First-principles data

YSn3As4 (space group Pm-3m) was studied in HSE06 (remark: doubtful), where its electronic density of states near the Fermi level (within about 0.4 eV) equals 0.272 states/eV per atom.
Within HSE12s, Sr3Fe2PbO9 (space group P-3m1) is found to have an electronic density of states near the Fermi level (within about 0.4 eV) of 0.070 states/eV per atom, a spin polarization near the Fermi level of 99.04 % and a maximum local spin moment of 3.884 Bohr magnetons.
inverse spinel ferrosoferric oxide (+3% uniaxial strain parallel to [001]) was studied in r2SCAN+rVV10, where its electronic density of states near the Fermi level (within about 0.4 eV) equals 0.476 states/eV per atom, its spin polarization near the Fermi level equals -99.86 %, its maximum local spin moment equals 3.956 Bohr magnetons, its strain-induced change in total energy equals 4.174 meV atom⁻¹ and its applied uniaxial stress (σ > 0 for tension) equals 4.320 GPa. Experiment gives unstrained Fe3O4 (Fd-3m) an ordered moment of 3.6 μB (single crystal, for Fe, 298 K, B (octahedral) site, possibly 1.2% Ti, room temperature uncertain).
Within PBEsol, Ni8Al3B (space group P422) is found to have an electronic density of states near the Fermi level (within about 0.4 eV) of 0.725 states/eV per atom, a VRH shear modulus G of 40.00 GPa, a Hill Young's modulus E_H of 111.1 GPa, an elastic stiffness constant C11 of 237.3 GPa, an elastic stiffness constant C12 of 197.2 GPa and an elastic stiffness constant C13 of 113.8 GPa.
Ca4ZnCd3Si4 (space group Imm2) was studied in optB88-vdW, where its electronic density of states near the Fermi level (within about 0.4 eV) equals 0.235 states/eV per atom.
Sc3Ru2Ga (space group P4/mmm) was studied in r2SCAN+D3(BJ), where its electronic density of states near the Fermi level (within about 0.4 eV) equals 0.442 states/eV per atom.
Within r2SCAN+rVV10, L12 TiNi3 (space group Pm-3m) is found to have an electronic density of states near the Fermi level (within about 0.4 eV) of 0.661 states/eV per atom.
Within r²SCAN, TaNbVN3 (space group P3) is found to have an electronic density of states near the Fermi level (within about 0.4 eV) of 0.262 states/eV per atom.
Within r²SCAN, TaSn2 (space group I4/mcm) is found to have an electronic density of states near the Fermi level (within about 0.4 eV) of 0.511 states/eV per atom, a directionally averaged bare plasma frequency of 5.277 eV, a basal-plane Drude plasma energy ħω_p of 5.028 eV, an intraband plasma frequency ω_p (E ∥ c) of 5.744 eV, a mean ρ_0 × λ over crystal directions of 11.70 10⁻¹⁶ Ω m² and a product of resistivity and electron mean free path in the ab plane of 12.37 10⁻¹⁶ Ω m².
Pt2FePd5 (space group I4/mmm) was studied in PBEsol, where its electronic density of states near the Fermi level (within about 0.4 eV) equals 1.243 states/eV per atom, its spin polarization near the Fermi level equals -22.37 %, its VRH shear modulus G equals 79.67 GPa, its Hill Young's modulus E_H equals 213.6 GPa, its maximum zone-centre vibrational frequency of the computational cell equals 242.8 cm^-1 and its maximum local spin moment equals 3.356 Bohr magnetons.
IrWO4 (space group I4_1md) was studied in AM05, where its electronic density of states near the Fermi level (within about 0.4 eV) equals 0.457 states/eV per atom and its maximum local spin moment equals 0.000 Bohr magnetons.
Within PBEsol, MnVCo6Si4 (space group C2/m) is found to have an electronic density of states near the Fermi level (within about 0.4 eV) of 0.755 states/eV per atom, a spin polarization near the Fermi level of -2.76 %, a VRH shear modulus G of 85.33 GPa, a Hill Young's modulus E_H of 227.7 GPa, a maximum local spin moment of 3.039 Bohr magnetons and a VRH Poisson's ratio of 0.334.
Within LDA, CuO (space group I41/a) is found to have an electronic density of states near the Fermi level (within about 0.4 eV) of 0.473 states/eV per atom.
Within revTPSS, anticotunnite magnesium germanide is found to have an electronic density of states near the Fermi level (within about 0.4 eV) of 0.203 states/eV per atom.
Within HSEsol, CsBiN (space group C2/m) is found to have an electronic density of states near the Fermi level (within about 0.4 eV) of 0.419 states/eV per atom.
Nb3VNi4 (space group I4mm) was studied in PBEsol, where its electronic density of states near the Fermi level (within about 0.4 eV) equals 0.804 states/eV per atom, its VRH shear modulus G equals 52.32 GPa, its Hill Young's modulus E_H equals 145.0 GPa, its maximum zone-centre vibrational frequency of the computational cell equals 266.8 cm^-1, its formation energy referenced to the P4/nmm phases of NbNi and VNi equals 22.23 meV atom⁻¹ and its VRH Poisson's ratio equals 0.386.
Pt2Pd3Li (space group P4/mmm) was studied in vdW-DF2, where its electronic density of states near the Fermi level (within about 0.4 eV) equals 1.371 states/eV per atom.
Within HSEsol, GaSbS2 (space group P2/c) is found to have an electronic density of states near the Fermi level (within about 0.4 eV) of 0.102 states/eV per atom and a maximum zone-centre vibrational frequency of the computational cell of 363.9 cm^-1.
La2Fe2Si2C (space group C2/m) was studied in HSE06, where its electronic density of states near the Fermi level (within about 0.4 eV) equals 0.303 states/eV per atom and its maximum zone-centre vibrational frequency of the computational cell equals 802.2 cm^-1.
BaMn2P2O (space group P4/mmm) was studied in AM05+U+SOC, where its electronic density of states near the Fermi level (within about 0.4 eV) equals 0.382 states/eV per atom, its maximum local spin moment equals 3.921 Bohr magnetons and its magnitude of the largest atomic orbital magnetic moment equals 0.003 Bohr magnetons.
B2Al4N5As (space group P3m1) was studied in r²SCAN, where its electronic density of states near the Fermi level (within about 0.4 eV) equals 0.072 states/eV per atom.
molybdenum diselenide (space group Pa-3) was studied in r²SCAN, where its electronic density of states near the Fermi level (within about 0.4 eV) equals 0.128 states/eV per atom, its spin polarization near the Fermi level equals -60.12 %, its maximum zone-centre vibrational frequency of the computational cell equals 212.1 cm^-1 and its maximum local spin moment equals 2.055 Bohr magnetons.
Within r²SCAN, Ta4MoW (space group Cmmm) is found to have an electronic density of states near the Fermi level (within about 0.4 eV) of 0.914 states/eV per atom, a maximum zone-centre vibrational frequency of the computational cell of 221.0 cm^-1 and a formation energy referenced to the Cmmm phases of Ta5W and Mo5W of -31.55 meV atom⁻¹.
Within r²SCAN, BaMnCoP2 (space group I-4m2) (remark: doubtful: the cells may be in different spin or electronic states, so their differences needn't come from the stated change) is found to have an electronic density of states near the Fermi level (within about 0.4 eV) of 0.587 states/eV per atom.